1. HfO2 in the tetragonal P42/nmc phase with 9.38% silicon substitution on the cation sublattice, fully relaxed, single Hf29Si3O64 SQS: PBEsol (remark: the same calculation in r2SCAN+rVV10 missed its lab check; the polar phase is strongly distorted; the tetragonal cell is distorted, and is tetragonal only on average) energy above the polar orthorhombic phase (Pca2_1) -35.0 meV per formula unit
2. *IrCl3 + *B → *IrCl2 + *BCl on Ir(111): harmonic transition-state theory on rev-vdW-DF2 (remark: this method missed its lab check on barriers; a bond is so stretched that an adsorbate may be little more than its pieces) log10 of the reverse rate constant in s⁻¹ at 300 °C, per site at unit coverages -1.8